Simulation summary

crystal & symmetry & system & functional & remark & substitution energy E$_{sub}$ [eV] \\
\hline
MoWSeTe$_{3}$ & No. 156 & bismuth incorporated on the molybdenum sublattice (Bi$_{\mathrm{Mo}}$) (site 1 of 2), 1 in 6 & SG4 & doubtful: it includes the strain energy of another functional's geometry & 3.88 \\
Zn$_{7}$MgO$_{8}$ & No. 160 & cobalt incorporated on the zinc sublattice (Co$_{\mathrm{Zn}}$) (site 4 of 7), 1 in 21 & HSE06 & doubtful: it includes the strain energy of another functional's geometry & -0.10 \\
Sn$_{3}$Co$_{2}$Y$_{3}$ & No. 2 & bismuth incorporated on the tin sublattice (Bi$_{\mathrm{Sn}}$) (3-fold site), 1 in 12 & r2SCAN & - & 0.57 \\
Zn$_{6}$Pt$_{4}$La & No. 187 & silver incorporated on the zinc sublattice (Ag$_{\mathrm{Zn}}$) (11-fold site), 1 in 18 & HSE06 & doubtful: it includes the strain energy of another functional's geometry & 1.03 \\
Rb$_{2}$H$_{2}$SeO$_{2}$Cl$_{4}$ & No. 36 & sulfur incorporated on the oxygen sublattice (S$_{\mathrm{O}}$) (3-fold site), 1 in 8 & r2SCAN & - & 1.96 \\
Sn$_{4}$ZnCu$_{3}$Sr$_{2}$ & No. 21 & indium incorporated on the tin sublattice (In$_{\mathrm{Sn}}$) (site 1 of 3), 1 in 12 & HSE06 & - & 0.07 \\
HgMgTe$_{2}$ & No. 31 & silver incorporated on the mercury sublattice (Ag$_{\mathrm{Hg}}$), 1 in 8 & PBEsol & - & 0.74 \\
MgCd5S6 & P3m1 & As substituting for S (site 2 of 6), 1 in 18 & r2SCAN & - & 2.59 \\